- trigonal Ga₃PAsSb in P3m1: PET-OMat-S (machine-learned potential) lowest optical phonon at the zone centre (negative if imaginary) 48.06 cm⁻¹